Calculated properties

r2SCAN gives the (111) surface of L12 Cu3Au in Pm-3m (8.8 Å film) (remark: doubtful) an electronic DOS in a window of about ±0.2 eV centered on the Fermi energy of 0.193 states/eV per atom.
LDA gives the (110) surface of rock-salt ScN in Fm-3m (7.9 Å film) an electronic DOS in a window of about ±0.2 eV centered on the Fermi energy of 0.139 states/eV per atom.
PBEsol gives a (100) film of VO2 (about 11 Å thick) an electronic DOS in a window of about ±0.2 eV centered on the Fermi energy of 0.472 states/eV per atom, a spin polarization P close to the Fermi level of 81.77 % and a maximum local spin moment of 0.912 Bohr magnetons.
LDA gives the (001) Pt2Mo-type VNi2 surface (3.8 Å film) an electronic DOS in a window of about ±0.2 eV centered on the Fermi energy of 1.978 states/eV per atom.
PBE gives the (0001) C40 niobium disilicide surface in P6_222 (4.4 Å film) an electronic DOS in a window of about ±0.2 eV centered on the Fermi energy of 0.551 states/eV per atom.
revPBE gives the (110) L10 PtZn surface in P4/mmm (18.3 Å film) an electronic DOS in a window of about ±0.2 eV centered on the Fermi energy of 0.265 states/eV per atom.
PBEsol predicts that the (100) intermetallic RuPb2 surface in P4_2/mnm (13.5 Å film) (remark: doubtful) has an electronic DOS in a window of about ±0.2 eV centered on the Fermi energy of 0.451 states/eV per atom.
LDA gives HfSnS4 in C2/m an electronic DOS in a window of about ±0.2 eV centered on the Fermi energy of 0.105 states/eV per atom.
LDA gives the (001) orthorhombic nickel monosilicide surface in Pnma (13.8 Å film) an electronic DOS in a window of about ±0.2 eV centered on the Fermi energy of 0.402 states/eV per atom.
PBEsol gives the (010) surface of TaW2Mo3 in Cmm2 (4.5 Å film) an electronic DOS in a window of about ±0.2 eV centered on the Fermi energy of 1.130 states/eV per atom.
PBE gives the tin germanide SnGe in R-3m (remark: doubtful) an electronic DOS in a window of about ±0.2 eV centered on the Fermi energy of 0.062 states/eV per atom.
PBE predicts that a (001) film of Pd (about 10 Å thick) has an electronic DOS in a window of about ±0.2 eV centered on the Fermi energy of 2.185 states/eV per atom.
PBE+D3 predicts that the (10-10) intermetallic ZnAl2 surface in P-3m1 (9.7 Å film) has an electronic DOS in a window of about ±0.2 eV centered on the Fermi energy of 0.370 states/eV per atom.
PBE gives the (010) TiSi2-type titanium digermanide surface (10.7 Å film) an electronic DOS in a window of about ±0.2 eV centered on the Fermi energy of 0.520 states/eV per atom.
PBEsol gives the (110) L10 NiFe surface in P4/mmm (5.3 Å film) an electronic DOS in a window of about ±0.2 eV centered on the Fermi energy of 1.028 states/eV per atom, a spin polarization P close to the Fermi level of -58.01 % and a maximum local spin moment of 2.923 Bohr magnetons.
r2SCAN predicts that the (110) cadmium surface in I4/mmm (13.6 Å film) has an electronic DOS in a window of about ±0.2 eV centered on the Fermi energy of 0.294 states/eV per atom.
PBE+D3(BJ) predicts that TaMo2S5Se in Cm has an electronic DOS in a window of about ±0.2 eV centered on the Fermi energy of 0.321 states/eV per atom.
PBE+D3(BJ) predicts that TaZrS4 in P2/m has an electronic DOS in a window of about ±0.2 eV centered on the Fermi energy of 0.341 states/eV per atom.
rev-vdW-DF2 predicts that the (110) intermetallic TiCuAl2 surface in P4/mmm (6.0 Å film) has an electronic DOS in a window of about ±0.2 eV centered on the Fermi energy of 0.779 states/eV per atom.
PBE predicts that the niobium tungsten selenide NbWSe4 in Cm has an electronic DOS in a window of about ±0.2 eV centered on the Fermi energy of 0.495 states/eV per atom.
PBE predicts that the (001) tungsten digermanide surface in I4/mmm (8.2 Å film) has an electronic DOS in a window of about ±0.2 eV centered on the Fermi energy of 0.632 states/eV per atom.
PBEsol predicts that a (001) film of ZrSi2 (about 9 Å thick, with Hf for the outermost Zr) has an electronic DOS in a window of about ±0.2 eV centered on the Fermi energy of 0.372 states/eV per atom.
MS2 gives NaAlGe in P4/nmm an electronic DOS in a window of about ±0.2 eV centered on the Fermi energy of 0.128 states/eV per atom.
WC predicts that a sheet of 2H-TaS2 in P63/mmc (2 layers) has an electronic DOS in a window of about ±0.2 eV centered on the Fermi energy of 0.726 states/eV per atom.
PBEsol gives Pd2Si in P-62m an electronic DOS in a window of about ±0.2 eV centered on the Fermi energy of 0.224 states/eV per atom.
LDA gives a sheet of HfTiS2Se2 in Pm (2 layers) (remark: doubtful) an electronic DOS in a window of about ±0.2 eV centered on the Fermi energy of 0.108 states/eV per atom.
PBE gives the (110) full-Heusler MnCo2Ge surface (6.0 Å film) an electronic DOS in a window of about ±0.2 eV centered on the Fermi energy of 0.866 states/eV per atom, a spin polarization P close to the Fermi level of 7.28 % and a maximum local spin moment of 3.307 Bohr magnetons.
LDA gives TiWC2 in R-3m an electronic DOS in a window of about ±0.2 eV centered on the Fermi energy of 0.303 states/eV per atom and an average electron speed at the Fermi level of 6.178 10⁵ m/s.
PBEsol predicts that the (111) fcc rhodium surface (10.9 Å film) has an electronic DOS in a window of about ±0.2 eV centered on the Fermi energy of 1.549 states/eV per atom.
PBEsol gives the (100) face of vanadium cobalt silicide VCoSi in Pnma (8.8 Å film) an electronic DOS in a window of about ±0.2 eV centered on the Fermi energy of 0.794 states/eV per atom.
PBE+U+D3(BJ) gives a sheet of CuSnO2 in P4mm (4 layers) (remark: doubtful) an electronic DOS in a window of about ±0.2 eV centered on the Fermi energy of 0.397 states/eV per atom.
revPBE predicts that the (110) surface of MgAg2La in Fm-3m (7.6 Å film) has an electronic DOS in a window of about ±0.2 eV centered on the Fermi energy of 0.696 states/eV per atom.